tetragonal Th2IrPt3Ge4 (P4mm, No. 99) by r2SCAN => formation enthalpy -0.96 eV/atom
orthorhombic Na2Ir2SnC (Immm, No. 71) by r2SCAN => formation enthalpy 0.07 eV/atom
PbPtO4 (P21/m) by HSE06 => formation enthalpy -0.56 eV/atom
tetragonal BaMg2MnS4 (I-42m, No. 121) by r2SCAN => formation enthalpy -1.60 eV/atom